## BrCl2IPtRb2 (space group Amm2)
r²SCAN results
average electron effective mass: 0.65 m₀